Calculated properties

Si at the Σ3 symmetric tilt boundary with (111) boundary plane and [1-10] tilt axis in fcc Rh (substituting for Rh in the grain-boundary plane, one solute per 0.75 nm² of GB area) was studied in r²SCAN (remark: this method missed its lab check), where its segregation energy from substitutional solution in bulk rhodium (negative when the solute is bound) equals -0.05 eV.